DFT results

formula & case & theory & remark & initial-state Zn 1s binding-energy shift (relative to its element's mean in the defect-free film) [eV] & initial-state Zn 1s binding-energy shift (relative to the same atom without the defect) [eV] \\
\hline
a-In-Zn-O (cation ratio In:Zn = 1:3) & Zn atom (bonded to 4 O; 3.99 Å from the defect) (the higher in shift of 2 such) at an O vacancy with one H 3.9 Å away (charge -1; as H on metal; the missing O was bonded to 1 In and 3 Zn; the metals nearest to the vacant site are Zn at 1.5 Å, Zn at 1.7 Å, Zn at 1.8 Å, Zn at 2.6 Å and Zn at 2.9 Å) & r2SCAN & not checked against measurements; a learned potential made the glass; metals trap two of the electrons, and in HSE06 such forms are almost never as stable as charge +1; without the cell's charged background, about 0.2 eV higher per unit of positive charge; with the core hole its sign may differ & -0.11 & 0.01 \\